Task: estimate the r2SCAN+rVV10 result for Sb on Se's site in γ-InSe (R3m) (on the 3a site with 3 In neighbours at a mean 2.65 Å).
Answer: nearest-neighbour Sb–In distance, charge state 0 2.76 Å, Sb off-site displacement, q = 0 0.33 Å, nearest-neighbour Sb–In distance, charge state -1 2.76 Å and Sb off-site displacement, q = -1 0.38 Å